* Li2CdGeS4 (Pmn21), neutral Li-on-Ge antisite, 32-atom cell, from the pure elements: PBEsol formation energy 3.04 eV